- Bi2Ti2O7 in C2/m, Sn on Bi's site, in the growth that favours it most: r²SCAN with HSE06 band edges formation energy (charge +1, Fermi level at VBM) -1.40 eV, formation energy (charge 0, Fermi level at VBM) 1.60 eV, formation energy (charge -1, Fermi level at VBM) 3.51 eV
- orthorhombic MnPt$_{3}$O$_{6}$ in #65, (100) face, terminated by a half-occupied layer of Pt, with 2 O beneath: r2SCAN surface formation energy 1.8 J m⁻²
- orthorhombic CaBi$_{2}$Ta$_{2}$O$_{9}$ in #36, substitutional N on the O site, Wyckoff position 8b at (0.09, 0.45, 0.15): r²SCAN with HSE06 band edges emission bandwidth at room temperature for electron capture by a center of charge 0 0.66 eV
- Sb2AsS2 in C2/m: r²SCAN+rVV10 heat of formation -0.2 eV per atom
- wurtzite ZnO in #186, complex of substitutional N on the O site and substitutional N on the O site: r2SCAN E(2+/-) - E$_{VBM}$ 0.76 eV, E(-/2-) - E$_{VBM}$ 1.50 eV
- (Gd$_{0.25}$Dy$_{0.75}$)$_{2}$O$_{3}$ in #206, random substitutional alloy: r2SCAN V/N 15 Å^3/atom
- triclinic Cd(CH$_{4}$N$_{2}$S)$_{2}$(SCN)$_{2}$·2H$_{2}$O in #2, substitutional In on the Cd site, chemical potentials set by the host's decomposition products: r²SCAN+rVV10 with HSE06 band edges formation energy (charge +1, Fermi level at VBM) -1.16 eV, formation energy (charge 0, Fermi level at VBM) 1.60 eV, formation energy (charge -1, Fermi level at VBM) 4.51 eV
- monoclinic BaSr$_{5}$O$_{6}$ in #12, (111) face, Sr$_{2}$O$_{2}$-terminated, with BaSrO$_{2}$ beneath, from the bulk band edges: r2SCAN VBM depth below vacuum 3.7 eV
- wurtzite GaN in P63mc, B on Ga's site next to Sn on Ga's site: HSE06 binding energy (B$_{Ga}^{0}$ + Sn$_{Ga}^{+}$ ⇌ (B$_{Ga}$-Sn$_{Ga}$)$^{+}$, positive means attraction) 0.11 eV
- tetragonal Nb$_{3}$Au$_{2}$ in #139, (103) face, Nb-terminated, with Nb and Au beneath and, on the other side, Nb-terminated, with Au beneath: r2SCAN surface energy averaged over both terminations 2.10 J m⁻², mean direction-averaged surface stress (tensile positive) 1.9 N/m
- PbHg2Cl6 in P-1: r²SCAN+rVV10 E$_{exf}$ (unrelaxed layer) 26.3 meV/Å^2, repeat distance per layer in the bulk 9.42 Å, closest atomic contact between neighboring layers 3.13 Å
- HfZrO4 in Pc, Y on Hf's site next to interstitial H, an ordered alloy: HSE06 total magnetization for charge state q = +1 1 μ_B, total magnetization for charge state q = 0 0 μ_B, total magnetization for charge state q = -2 0 μ_B
- monoclinic SrP$_{3}$ in #12, (100) face, P-terminated, with 2 P beneath: r2SCAN directionally averaged tensile surface stress 1.7 N/m
- EuGe2-type CaSi$_{2}$, (01$\bar{1}$1) face, Si-terminated, with Ca beneath: r2SCAN surface formation energy 0.7 J m⁻²
- trigonal AlSiSe$_{3}$ in #162, substitutional N on the Se site: HSE06 (remark: further charges may be stable) E(+/-) - E$_{VBM}$ 0.78 eV, E$_{CBM}$ - E(+/-) 1.73 eV
- Ag2CdSiTe4 in I-42m, Cd on Ag's site: HSE06 E(+/0) - E$_{VBM}$ 1.10 eV, E$_{CBM}$ - E(+/0) 0.01 eV
- double perovskite Sr$_{2}$NiUO$_{6}$, (001) face, terminated by a half-occupied layer of Sr$_{2}$O$_{2}$, with 2 O beneath, from the bulk band edges: HSE06 VBM depth below vacuum 4.4 eV
- double perovskite Sr$_{2}$YTaO$_{6}$, (10$\bar{1}$) face, O-terminated, with O and O beneath: r2SCAN surface formation energy 1.3 J m⁻²
- B2 CoGa, (110) face, CoGa-terminated, with CoGa beneath: r2SCAN directionally averaged tensile surface stress 3.1 N/m
- zircon-type HfSiO$_{4}$, Al hopping between interstitial positions, +1 charge state: RPA+ on r²SCAN's orbitals (remark: this method missed its lab check) E$_{mig}$ for diffusion in three dimensions 1.93 eV
- rhombohedral Al$_{2}$(CN$_{2}$)$_{3}$ in #167, (01$\bar{1}$2) face, N-terminated, with C beneath: r2SCAN filled surface-state position with respect to the VB maximum 0.26 eV, directionally averaged tensile surface stress 0.2 N/m
- orthorhombic CoCrF$_{5}$ in #71, (010) face, F-terminated, with CoCrF$_{3}$ beneath: r²SCAN+U filled surface-state position with respect to the VB maximum 0.73 eV, bulk CBM minus lowest unoccupied surface-state energy 0.91 eV, directionally averaged tensile surface stress 1.8 N/m
- Y6Pt13Ga4 in Im-3m, (211) surface, ending in half a plane of Ga over Y: r2SCAN surface formation energy 1.7 J m⁻²
- CH10AlFN2O6P2 in Cmcm, H vacancy, site 8f at 0 0.52 0.63: r²SCAN+rVV10 with HSE06 band edges E(+/0) - E$_{VBM}$ 1.26 eV, E$_{CBM}$ - E(+/0) 6.08 eV, E(0/-) - E$_{VBM}$ 4.04 eV, E$_{CBM}$ - E(0/-) 3.30 eV
- orthorhombic FeOTe in #51, (010) face, Te-terminated, with FeO beneath: r²SCAN+rVV10 E$_{vac}$ − E$_{F}$ 5.0 eV
- monoclinic Na$_{3}$Cd$_{2}$AsO$_{6}$ in #12, substitutional Li on the Cd site: HSE06 (remark: further charges may be stable) E(0/-) - E$_{VBM}$ 0.62 eV, E$_{CBM}$ - E(0/-) 2.35 eV
- monoclinic Ga$_{2}$O$_{3}$, complex of substitutional Be on the Ga site and the H interstitial: PBE0 binding energy (Be$_{Ga}^{0}$ + H$_{i}^{+}$ ⇌ (Be$_{Ga}$-H$_{i}$)$^{+}$, positive means attraction) 0.33 eV, binding energy (Be$_{Ga}^{-}$ + H$_{i}^{+}$ ⇌ (Be$_{Ga}$-H$_{i}$)$^{0}$, positive means attraction) 0.97 eV
- tetragonal Be(H$_{2}$PO$_{2}$)$_{2}$ in #92, H interstitial: HSE06 (remark: further charges may be stable) E(+/-) - E$_{VBM}$ 4.32 eV, E$_{CBM}$ - E(+/-) 3.20 eV
- (010)-oriented FeMoO4 surface in P2/c, monoclinic, top layer 2 O, then Mo: r²SCAN+U local magnetic moment of the topmost Fe atoms 3.35 μ_B
- BaRhGe3 in I4mm, (101) surface, ending in Ba over Ge and Rh and, on the other side, ending in Ge over Ge and Rh: r2SCAN surface energy averaged over both terminations 0.99 J m⁻², mean direction-averaged surface stress (tensile positive) 1.5 N/m
- shandite Co$_{3}$InSnS$_{2}$, small electron polaron: r2SCAN (remark: no self-trapped carrier was found) E$_{ST}$ 0.00 eV
- SmMoO4F in P21/c, (001) surface, ending in O over F (out of OF), O (out of OF) and Mo, from the bulk band edges: r2SCAN (remark: 4f levels left out) VBM depth below vacuum 8.9 eV